Calculated properties

| compound | case | functional | remark | ΔEr (each adsorbed species calculated separately) [eV] |
|---|---|---|---|---|
| Si₂H₆* → SiH₃SiH₂* + H* on Mo(110) already carrying 7.1 × 10¹⁴ F adatoms/cm² | in-plane cell area 1.12 nm² | rev-vdW-DF2 | not checked against measurements; the layer rearranges into a higher form than its reference, and a lower one may exist; an adsorbate has partly split; an adsorbed state may be short-lived; it may split as it lands | -1.14 |
| C₂H₅ + O → CH₃CH + OH reaction with all species adsorbed on Ru(0001) | - | r2SCAN+rVV10//rev-vdW-DF2 | not checked against measurements | 0.31 |